First-principles data

We ran RPBE//rev-vdW-DF2 on Mo((CH3)3CN)2Cl2 adsorbed on Mo(110) precovered with 5.7 CH3 per nm² (1.75 nm² cell) (remark: the same calculation in rev-vdW-DF2 missed its lab check on clean surfaces; a ligand has nearly left the adsorbed molecule) and found that its E_ad (negative = bound) is 1.44 eV.